DFT results

Compound, Case, Functional, Remark, Lattice strain along a if the cell were freed [%], Lattice strain along b if the cell were freed [%], Lattice strain normal to a and b if the cell were freed [%], Fractional lattice constant change divided by dopant number density [Å³], Calculated lattice-strain contribution to the doping-induced band gap change [eV]
β-Ga2O3 (space group C2/m) doped with 6.3×10²⁰ cm⁻³ Sb substituting for 1.67% of the Ga, "periodic array of neutral dopants, site beside 6 O, at the undoped r2SCAN lattice, site symmetry m", r²SCAN, "not checked against measurements; another form is close in energy, and other methods may prefer it", 0.342, 0.376, 0.204, 4.85, -0.073
β-Ga2O3 (C2/m) with Cl on 2.78% of the O sites (1.6×10²¹ cm⁻³), "periodic array of neutral dopants, site beside 3 Ga (1 of them tetrahedral), at the undoped r2SCAN lattice, site symmetry m", r²SCAN, not checked against measurements, 0.781, 0.735, 1.011, 5.31, -0.203